First-principles data

vdW-DF3-opt1 gives La6N4SeS (space group C2/m) a mean density of states in a window of roughly ±0.4 eV centred on E_F of 0.239 states/eV per atom.
r²SCAN predicts that tetragonal Ag1 Cd2 Ir2 Mg1 (space group I4mm) has a mean density of states in a window of roughly ±0.4 eV centred on E_F of 0.424 states/eV per atom, a maximum zone-centre phonon frequency ω_max of the modelled cell of 292.6 1/cm and a Mg3Ir2Ag–Cd3Ir2Ag mixing energy (P4/mmm endmembers as reference) of -2.315 meV per atom.
PBEsol predicts that Cr3Si-type Mo3Sn has a mean density of states in a window of roughly ±0.4 eV centred on E_F of 0.574 states/eV per atom, a G_VRH of 110.9 GPa, an E_Hill of 287.4 GPa, an elastic stiffness constant C11 of 426.3 GPa, an elastic stiffness constant C12 of 139.2 GPa and an elastic stiffness constant C44 of 93.19 GPa.
rSCAN predicts that cubic Ga1 N1 Sc3 (space group Pm-3m) has a mean density of states in a window of roughly ±0.4 eV centred on E_F of 0.427 states/eV per atom.
HSE06 gives TiWMo2Si8 (space group P4/mmm) a mean density of states in a window of roughly ±0.4 eV centred on E_F of 0.168 states/eV per atom, a G_VRH of 173.7 GPa, an E_Hill of 407.9 GPa, an elastic stiffness constant C11 of 362.6 GPa, an elastic stiffness constant C12 of 152.9 GPa and an elastic stiffness constant C13 of 97.05 GPa.
r²SCAN+rVV10 gives orthorhombic Bi1 Cu1 S4 Ti1 (space group Imma) a mean density of states in a window of roughly ±0.4 eV centred on E_F of 0.144 states/eV per atom.
OFR2 predicts that Ba2LaHfO6 (space group C2/m) has a mean density of states in a window of roughly ±0.4 eV centred on E_F of 0.892 states/eV per atom.
BEEF-vdW gives tetragonal Bi4 Mg3 Zn1 Zr4 (space group I4mm) a mean density of states in a window of roughly ±0.4 eV centred on E_F of 0.482 states/eV per atom.